DFT results

Task: estimate the r2SCAN result for Ba2AgIrO6 (space group Fm-3m, cubic).
Answer: number of 4d electrons per silver atom in filled states 9.4, DOS-weighted average of E − EF over occupied Ag 4d states -3.04 eV, number of 5p electrons per barium atom in filled states 5.9, DOS-weighted average of E − EF over occupied Ba 5p states -11.27 eV, number of 5d electrons per iridium atom in filled states 6.0 and DOS-weighted average of E − EF over occupied Ir 5d states -5.01 eV

Q: What does r2SCAN give for V4GaSnC2 (space group P-6m2, hexagonal)?
A: The number of 5s electrons per tin atom in filled states is 1.4, the DOS-weighted average of E − EF over occupied Sn 5s states is -8.30 eV, the number of 5p electrons per tin atom in filled states is 2.8, the number of 2p electrons per carbon atom in filled states is 3.3 and the DOS-weighted average of E − EF over occupied C 2p states is -4.62 eV.

Q: What does r2SCAN+rVV10 give for CuI (copper(I) iodide) (space group P3m1, trigonal)?
A: The number of 3d electrons per copper atom in filled states is 9.9, the copper 3d band centre (filled states only, valence band top at zero) is -1.77 eV, the number of 5p electrons per iodine atom in filled states is 5.4 and the iodine 5p band centre (filled states only, valence band top at zero) is -3.53 eV.

Q: What does r2SCAN give for CeAcB12 (space group P4/mmm)?
A: The number of 5f electrons per actinium atom in filled states is 0.5, the DOS-weighted average of E − EF over occupied Ac 5f states is -4.59 eV, the number of 2p electrons per boron atom in filled states is 2.4 and the DOS-weighted average of E − EF over occupied B 2p states is -5.83 eV.

Q: What does r2SCAN give for NdHg2 (space group P6/mmm, hexagonal)?
A: The number of 5d electrons per neodymium atom in filled states is 2.6, the DOS-weighted average of E − EF over occupied Nd 5d states is -2.09 eV, the number of 5d electrons per mercury atom in filled states is 9.9 and the DOS-weighted average of E − EF over occupied Hg 5d states is -7.76 eV.

Task: estimate the r2SCAN result for K3ScGe2O7 (space group P6_3/mmc, hexagonal).
Answer: number of 4p electrons per germanium atom in filled states 1.0, germanium 4p band centre (filled states only, valence band top at zero) -3.67 eV, number of 2p electrons per oxygen atom in filled states 5.1 and oxygen 2p band centre (filled states only, valence band top at zero) -1.87 eV

Task: estimate the r2SCAN result for Sc2W3Si4 (space group Pnma, orthorhombic).
Answer: number of 3d electrons per scandium atom in filled states 2.0, DOS-weighted average of E − EF over occupied Sc 3d states -2.64 eV, number of 5d electrons per tungsten atom in filled states 5.3, DOS-weighted average of E − EF over occupied W 5d states -3.02 eV, number of 3p electrons per silicon atom in filled states 2.9 and DOS-weighted average of E − EF over occupied Si 3p states -4.13 eV

Task: estimate the r2SCAN+U result for FrNp2O6 (space group P-1, triclinic).
Answer: number of 6d electrons per neptunium atom in filled states 1.6, neptunium 6d band centre (filled states only, valence band top at zero) -3.90 eV, number of 5f electrons per neptunium atom in filled states 3.6, neptunium 5f band centre (filled states only, valence band top at zero) -1.77 eV, number of 2p electrons per oxygen atom in filled states 4.5 and oxygen 2p band centre (filled states only, valence band top at zero) -2.93 eV

Task: estimate the r2SCAN+rVV10 result for ZnCl2·3H2O (space group P-1, triclinic).
Answer: number of 3p electrons per chlorine atom in filled states 5.6 and chlorine 3p band centre (filled states only, valence band top at zero) -1.18 eV

Q: What does r2SCAN+U give for BaPuF6 (space group R-3m)?
A: The number of 5p electrons per barium atom in filled states is 5.9, the barium 5p band centre (filled states only, valence band top at zero) is -10.06 eV, the number of 6d electrons per plutonium atom in filled states is 1.1, the plutonium 6d band centre (filled states only, valence band top at zero) is -3.53 eV, the number of 5f electrons per plutonium atom in filled states is 4.6 and the plutonium 5f band centre (filled states only, valence band top at zero) is -1.19 eV.

Q: What does r2SCAN give for TaNb3C4 (space group Cmmm, orthorhombic)?
A: The number of 5d electrons per tantalum atom in filled states is 3.6, the number of 4d electrons per niobium atom in filled states is 3.9, the number of 2p electrons per carbon atom in filled states is 3.3 and the DOS-weighted average of E − EF over occupied C 2p states is -4.65 eV.

Task: estimate the r2SCAN result for LaMnInS3 (space group Pnma).
Answer: number of 5d electrons per lanthanum atom in filled states 1.7, number of 4f electrons per lanthanum atom in filled states 0.2, lanthanum 4f band centre (filled states only, valence band top at zero) -1.90 eV, number of 3d electrons per manganese atom in filled states 5.3, manganese 3d band centre (filled states only, valence band top at zero) -2.90 eV and number of 5s electrons per indium atom in filled states 1.9

Q: What does r2SCAN give for NbZn5 (space group Cmmm, orthorhombic)?
A: The number of 4d electrons per niobium atom in filled states is 5.4, the DOS-weighted average of E − EF over occupied Nb 4d states is -1.90 eV, the number of 3d electrons per zinc atom in filled states is 10 and the DOS-weighted average of E − EF over occupied Zn 3d states is -7.55 eV.

Q: What does r2SCAN give for RhCu3Ga3 (space group P6_3/m, hexagonal)?
A: The number of 4d electrons per rhodium atom in filled states is 8.4, the DOS-weighted average of E − EF over occupied Rh 4d states is -2.85 eV, the number of 3d electrons per copper atom in filled states is 9.7, the DOS-weighted average of E − EF over occupied Cu 3d states is -3.43 eV, the number of 4s electrons per gallium atom in filled states is 1.1 and the DOS-weighted average of E − EF over occupied Ga 4s states is -7.29 eV.

Q: What does r2SCAN give for NiIrGa (space group Cm, monoclinic)?
A: The number of 3d electrons per nickel atom in filled states is 8.8, the DOS-weighted average of E − EF over occupied Ni 3d states is -1.98 eV, the number of 5d electrons per iridium atom in filled states is 8.1, the DOS-weighted average of E − EF over occupied Ir 5d states is -3.06 eV, the number of 4s electrons per gallium atom in filled states is 1.1 and the DOS-weighted average of E − EF over occupied Ga 4s states is -7.85 eV.

Task: estimate the r2SCAN result for Nb4CoGe (space group P4/mcc).
Answer: number of 4d electrons per niobium atom in filled states 4.2, DOS-weighted average of E − EF over occupied Nb 4d states -2.08 eV, number of 3d electrons per cobalt atom in filled states 7.8, DOS-weighted average of E − EF over occupied Co 3d states -2.22 eV, number of 4s electrons per germanium atom in filled states 1.2 and DOS-weighted average of E − EF over occupied Ge 4s states -9.52 eV